Task: estimate the LAK on r²SCAN geometries result for an O atom (bonded to 2 In and 1 Ga; 2.72 Å from the defect) at an O vacancy holding two H (charge 0; as two H on metals; the missing O was bonded to 4 In; nearest metals In at 2.1 Å, In at 2.3 Å, In at 2.3 Å, In at 2.5 Å and Zn at 3.5 Å) in InGaZnO4 in a low-density amorphous state at 5.53 g/cm³ (remark: such values missed their lab check; a learned potential made the glass; the structure isn't a minimum in HSE06).
Answer: C_Q (e²qQ/h) of ¹⁷O 4.93 MHz